First-principles data

compound, symmetry, system, functional, remark, result
In₂VAsSe₆, "P1, #1", -, r2SCAN+rVV10, -, density 5.05 g/cm³; energy above competing phases 44 meV/atom; cohesive energy 3.53 eV/atom; states at Fermi level 0.12 per eV per atom
Co₂Pt, "P-3m1, #164", "u: 6.4, double counting: fixed, kelvin: 600", "PBEsol+DMFT at 600 K with U = 6.4 eV and a fixed double counting, paramagnetic", -, "paramagnet's gap by DMFT 0.0 eV; mass enhancement by DMFT 2.50; electronic heat capacity coefficient γ by DMFT, per formula unit 54.0 mJ/(mol K²); paramagnet's largest lasting local moment along one axis by DMFT 1.10 μB; largest instantaneous local moment along one axis by DMFT 1.72 μB"
Sr₃ZnCoO₆, "R-3c, #167", -, r2SCAN+U, the magnetic order is undecided, magnetic moment 0.0 μB per atom
Co₃Ni₄Pt, "P4/mmm, #123", (113)-oriented surface, r2SCAN, -, work function 4.8 eV
Y₂Mn₃P₄, "C2/m, #12", -, r2SCAN+rVV10, -, volume 19 Å³ per atom
Ga₂GeSi₂Te₃, "R3m, #160", -, optB86b-vdW, -, volume 27 Å³ per atom
Cu₃AlO₆, "P-1, #2", -, r2SCAN, -, density 4.67 g/cm³; energy above competing phases 169 meV/atom; cohesive energy 4.36 eV/atom
ScIBr, "R3m, #160", -, r2SCAN+rVV10, -, bulk modulus 25 GPa
V₆Rh₇Bi₇, "R3, #146", -, LDA, the magnetic order is undecided, largest atomic moment 0.43 μB; magnetisation 0.06 T; size of the spin polarisation at Fermi level 85 %; lead of parallel spins over the best other order 4 meV per magnetic atom
V₅B₄, "I4/mmm, #139", -, r2SCAN, -, bulk modulus 257 GPa
VRhBi, "F-43m, #216", -, r2SCAN+rVV10, -, volume 20 Å³ per atom
SrAuSF, "Cmme, #67", -, r2SCAN, -, bulk modulus 62 GPa